Relaxed structures from a DFT study of these cases:
- an O vacancy with Mg in place of Hf beside it near the interface of monoclinic HfO2(001) on amorphous SiO2
- an O vacancy near the interface of monoclinic HfO2(001) on amorphous SiO2

They can include metastable forms and reference structures, such as a clean host or a free molecule. Learned potentials proposed many of the starting structures, and made any amorphous part.

A periodic cell (Hf49MgO177Si39, charge -2), relaxed in HSE06:
266
Lattice="11.4649 0 0 0.1224 11.5557 0 0 0 26.6217" pbc="T T T"
O 10.501 1.843 0.123
O 0.522 4.095 0.074
O 2.875 8.653 0.111
O 7.937 8.841 0.114
O 3.459 11.338 0.102
O 1.166 6.751 0.217
O 6.174 4.168 0.316
O 2.781 2.315 0.516
O 9.632 5.319 0.525
O 0.587 9.327 0.523
O 7.46 0.276 0.619
Hf 5.693 11.425 0.705
O 5.438 7.042 0.786
Hf 3.531 6.796 1.003
Hf 9.998 9.032 0.996
Hf 0.786 2.247 1.247
Hf 7.764 4.503 1.273
Hf 9.122 0.805 1.429
Hf 4.74 3.208 1.404
Hf 0.132 5.604 1.611
Hf 2.413 10.113 1.579
Hf 6.818 8.005 1.702
O 1.208 0.334 1.788
O 8.322 2.702 1.822
O 3.63 4.908 1.772
O 5.867 9.755 1.901
O 10.633 7.371 2.013
O 5.475 1.458 2.353
O 10.13 10.706 2.4
O 7.746 6.185 2.473
O 0.917 3.791 2.558
O 3.294 8.376 2.586
O 10.827 1.76 2.745
O 8.621 8.683 2.73
O 6.309 4.029 2.833
O 1.703 6.287 2.816
O 3.866 10.977 2.794
O 3.557 2.867 3.236
O 10.335 5.137 3.235
O 8.144 0.574 3.288
O 1.252 9.753 3.276
O 5.895 7.601 3.507
Hf 0.221 0.02 3.675
Hf 7.157 2.314 3.716
Hf 2.632 4.632 3.725
Hf 9.505 6.993 3.739
Hf 4.847 9.372 3.779
Hf 3.976 1.069 4.058
Hf 8.668 10.319 4.127
Hf 10.874 3.37 4.186
Hf 6.327 5.706 4.206
Hf 1.782 7.949 4.168
O 1.946 0.793 4.422
O 8.868 3.058 4.51
O 4.334 5.406 4.486
O 6.662 10.042 4.477
O 11.239 7.574 4.578
O 5.871 1.341 5.036
O 10.55 10.581 5.039
O 1.323 3.657 5.111
O 8.235 5.957 5.119
O 3.66 8.275 5.175
O 11.168 1.491 5.326
O 6.62 3.797 5.386
O 2.084 6.097 5.416
O 8.974 8.412 5.382
O 4.397 10.751 5.362
O 3.605 2.059 5.908
O 1.377 8.997 5.924
O 8.284 11.325 5.925
O 10.512 4.404 5.962
O 5.977 6.607 6.06
Hf 1.601 1.739 6.317
Hf 6.29 10.981 6.337
Hf 8.491 4.079 6.368
Hf 3.944 6.372 6.407
Hf 10.867 8.646 6.378
Hf 9.912 0.45 6.73
Hf 5.328 2.761 6.746
Hf 0.787 5.077 6.829
Hf 7.724 7.375 6.829
Hf 3.125 9.677 6.79
O 8.977 2.266 7.136
O 4.382 4.543 7.145
O 6.744 9.152 7.12
O 2.163 11.465 7.069
O 11.355 6.882 7.249
O 10.894 10.321 7.617
O 6.222 1.068 7.665
O 1.668 3.356 7.719
O 8.583 5.668 7.763
O 4.037 7.961 7.777
O 0.105 1.308 7.911
O 7.023 3.643 7.98
O 2.47 5.918 8.036
O 9.39 8.204 8.048
O 4.805 10.531 7.954
O 8.851 0.116 8.52
O 4.286 2.438 8.548
O 2.05 9.3 8.506
O 11.178 4.724 8.63
O 6.685 7.056 8.674
Hf 7.909 1.89 8.923
Hf 1.066 11.104 8.93
Hf 3.329 4.209 8.995
Hf 5.698 8.836 8.982
Hf 10.292 6.556 9.105
Hf 4.674 0.616 9.377
Hf 0.166 2.858 9.399
Hf 7.104 5.224 9.43
Hf 9.434 9.883 9.432
Hf 2.524 7.57 9.489
O 2.7 0.23 9.72
O 7.432 9.51 9.761
O 9.618 2.489 9.879
O 5.11 4.917 9.85
O 0.579 7.093 9.951
O 11.353 9.9 10.098
O 6.622 0.858 10.263
O 2.022 3.185 10.31
O 8.976 5.415 10.363
O 4.482 7.732 10.404
O 0.412 0.99 10.46
O 7.314 3.337 10.513
O 5.175 10.243 10.535
O 2.866 5.598 10.627
O 9.738 7.909 10.793
O 4.344 1.621 11.118
O 2.196 8.845 11.096
O 9.065 10.934 11.138
O 11.263 3.854 11.275
Hf 9.211 3.736 11.543
O 6.755 6.14 11.517
Hf 2.189 1.177 11.596
Hf 4.748 5.929 11.631
Hf 7.173 10.49 11.625
Hf 0.18 8.399 11.724
Hf 6.2 2.174 11.847
Mg 10.562 0.213 11.868
Hf 1.572 4.608 12.024
Hf 3.91 9.49 11.951
Hf 8.453 7.075 12.418
O 3.064 11.146 12.374
O 5.09 3.86 12.523
O 1.492 6.889 12.533
O 7.582 8.792 12.452
O 11.315 10.072 12.691
O 2.57 2.908 12.828
O 7.253 0.669 12.879
O 7.838 2.989 12.944
O 0.695 0.715 13.028
O 4.039 7.687 13.014
O 9.4 5.054 13.05
O 5.513 10.505 13.094
O 3.308 5.374 13.225
O 10.517 7.192 13.264
Si 4.027 3.103 13.52
O 4.825 1.611 13.626
Si 8.528 1.593 13.616
O 0.494 4.841 13.648
Si 2.731 6.861 13.568
Si 10.627 5.67 13.94
Si 0.65 10.945 14.017
O 1.668 9.522 14.102
Si 5.052 0.047 14.231
O 8.047 6.893 14.398
O 10.688 10.805 14.913
O 3.898 3.541 15.032
O 3.921 11.03 15.016
O 2.323 7.233 15.092
O 8.158 1.743 15.259
O 1.334 0.106 15.386
O 6.126 0.231 15.409
O 10.444 5.41 15.541
Si 1.629 8.66 15.472
Si 8.169 7.559 15.834
O 8.951 8.979 15.755
O 11.553 8.533 15.931
Si 10.381 9.674 15.992
Si 2.739 11.051 16.093
Si 6.887 1.399 16.202
O 6.696 7.794 16.443
O 5.945 2.718 16.477
Si 4.561 3.563 16.484
O 2.466 9.505 16.575
O 4.732 5.131 16.832
O 8.882 6.686 17.036
Si 10.2 5.768 17.088
O 3.135 0.316 17.385
O 3.442 2.955 17.471
O 10.381 10.303 17.479
O 7.197 0.773 17.68
O 11.483 6.564 17.677
O 4.492 7.699 17.663
Si 5.999 8.313 17.777
O 6.249 9.898 17.848
Si 4.118 6.141 17.935
O 2.534 5.973 18.101
O 10.026 4.546 18.194
Si 2.958 1.644 18.259
O 1.413 1.759 18.701
Si 7.032 11.062 18.658
Si 1.135 6.329 18.803
Si 10.084 10.542 19.023
O 6.558 7.723 19.2
O 4.855 5.701 19.308
O 8.476 10.611 19.266
O 10.705 0.342 19.482
O 3.924 1.569 19.54
Si 10.674 4.318 19.688
O 0.621 5.114 19.742
O 1.313 7.651 19.695
Si 0.342 1.444 19.867
O 10.742 9.351 19.919
O 6.01 11.368 19.881
O 10.957 2.79 20.089
Si 6.051 6.464 20.064
O 7.292 5.474 20.305
Si 0.711 8.885 20.51
O 1.814 10.081 20.456
Si 4.798 0.752 20.602
O 9.718 4.865 20.879
O 1.185 0.965 21.191
O 5.728 1.785 21.415
Si 8.259 5.024 21.513
O 5.423 6.865 21.513
O 3.807 11.518 21.517
Si 2.204 11.207 21.565
O 5.162 4.24 22.003
O 7.678 3.604 22.104
O 0.529 8.475 22.073
Si 6.173 3.018 22.327
Si 5.001 5.74 22.595
O 8.256 6.197 22.656
O 1.738 10.591 23.013
O 3.519 5.878 23.155
Si 0.752 9.336 23.42
O 6.01 2.445 23.843
O 5.992 5.86 23.866
Si 7.391 6.624 23.977
O 10.789 9.838 23.958
O 10.127 0.713 24.35
O 7.117 8.185 24.251
O 11.23 2.991 24.441
O 1.713 4.659 24.387
O 8.288 10.411 24.5
O 3.51 1.442 24.596
Si 3.212 5.184 24.596
O 1.338 8.421 24.612
O 10.725 5.513 24.769
Si 9.81 10.774 24.815
Si 4.795 2.431 24.891
O 4.155 3.901 24.917
Si 0.331 4.362 25.09
Si 11.094 1.616 25.23
O 8.166 6.042 25.273
Si 7.276 9.422 25.308
O 1.129 1.074 25.68
O 5.951 10.213 25.724
O 3.436 6.206 25.761
Si 9.692 6.232 25.78
Si 2.762 1.105 25.997
O 10.143 7.738 26.011
Si 1.378 8.232 26.213
O 5.215 1.846 26.358
O 9.974 10.768 26.426
